First-principles data

| Formula | Space group | System | Method | Hole mass (harmonic mean over directions) [m_e] | Median energy of the optical transitions [eV] |
|---|---|---|---|---|---|
| InAl5P2As4 | P3m1, No. 156 | under biaxial strain of -1.5% in the (0001) plane | r2SCAN+D3(BJ) | 0.309 | 4.927 |